Calculated properties

Within DD-PBE0 on HSE06 geometries, the H_i–Hf_Al center in α-Al2O3 (No. 167) (charge -1, spin 1/2, about C1 symmetry, nucleus: Al with 6 O at 1.84 to 2.00 Å, 3.45 Å from the atom with the most spin) (remark: the isotropic part lacks core polarization) is found to have a ²⁷Al isotropic hyperfine coupling constant of 12.4 MHz and an axial part b of the aluminum-27 hyperfine interaction (A∥ = A_iso + 2b) of 0.69 MHz.
Within HSE06, the H_i–Hf_Al center in 2H-AlN (charge -1, spin 1/2, about C1 symmetry, nucleus: Al with 4 N at 1.87 to 1.92 Å, 2.97 Å from the atom with the most spin) (remark: the isotropic part lacks core polarization) is found to have a ²⁷Al isotropic hyperfine coupling constant of 11.0 MHz and an axial part b of the aluminum-27 hyperfine interaction (A∥ = A_iso + 2b) of 7.93 MHz.